DFT results

| Formula | Symmetry | Functional | Energy above hull [meV/atom] | Cohesive energy [eV/atom] | Density [g/cm³] | Formation energy with spin-orbit coupling [eV/atom] |
|---|---|---|---|---|---|---|
| BiGeF7 | P21, No. 4 | r2SCAN meta-GGA | 0.0 | 4.01 | 5.44 | -2.569 |